DFT results

| Crystal | Symmetry | System | Theory | Remark | Result |
|---|---|---|---|---|---|
| Cl8I3Sb | #2 | +1% uniaxial strain along [100], other dimensions held | PBE+D3(BJ) | doubtful | total (electronic + ionic) dielectric constant 7.2 |
| Nb4As3P | C2 | - | PET-MAD-S 1.6+D3(BJ) (machine-learned potential) | - | Hill shear modulus 95.00 GPa; aggregate Young's modulus Y (VRH) 239.0 GPa; ν (Hill average) 0.258; polycrystalline longitudinal sound velocity 6.140 km s⁻¹; transverse sound velocity v_t of the polycrystalline aggregate 3.507 km s⁻¹; Debye characteristic temperature from elastic data 452.5 K |